Computed values

gaseous ScMe, name: methylscandium
functional: binary-encounter-Bethe (BEB) theory on G0W0 levels//ωB97X-D3(BJ)
remark: not checked against measurements; spin-contaminated
⟨σ_ion v⟩ for Maxwellian electrons at kT_e = 2 eV: 2.1e-15 m³/s
⟨σ_ion v⟩ for Maxwellian electrons at kT_e = 3 eV: 8.3e-15 m³/s
⟨σ_ion v⟩ for Maxwellian electrons at kT_e = 5 eV: 3e-14 m³/s
⟨σ_ion v⟩ for Maxwellian electrons at kT_e = 10 eV: 9.7e-14 m³/s

gaseous MgCl, name: magnesium monochloride
functional: binary-encounter-Bethe (BEB) theory on G0W0 levels//ωB97X-D3(BJ)
remark: not checked against measurements
⟨σ_ion v⟩ for Maxwellian electrons at kT_e = 2 eV: 6.1e-16 m³/s
⟨σ_ion v⟩ for Maxwellian electrons at kT_e = 3 eV: 3.6e-15 m³/s
⟨σ_ion v⟩ for Maxwellian electrons at kT_e = 5 eV: 1.8e-14 m³/s
⟨σ_ion v⟩ for Maxwellian electrons at kT_e = 10 eV: 6.9e-14 m³/s

gaseous NiCl(NH2), name: amidochloronickel
functional: binary-encounter-Bethe (BEB) theory on Hartree-Fock orbitals with an ωB97M-V threshold
remark: not checked against measurements; its ionization threshold is unsure
⟨σ_ion v⟩ for Maxwellian electrons at kT_e = 2 eV: 1.8e-16 m³/s
⟨σ_ion v⟩ for Maxwellian electrons at kT_e = 3 eV: 1.6e-15 m³/s

gaseous TeF4, name: tellurium tetrafluoride
functional: binary-encounter-Bethe (BEB) theory on G0W0 levels//ωB97X-D3(BJ)
remark: not checked against measurements
⟨σ_ion v⟩ for Maxwellian electrons at kT_e = 2 eV: 2.8e-17 m³/s
⟨σ_ion v⟩ for Maxwellian electrons at kT_e = 3 eV: 4.4e-16 m³/s
⟨σ_ion v⟩ for Maxwellian electrons at kT_e = 5 eV: 4.8e-15 m³/s
⟨σ_ion v⟩ for Maxwellian electrons at kT_e = 10 eV: 3.7e-14 m³/s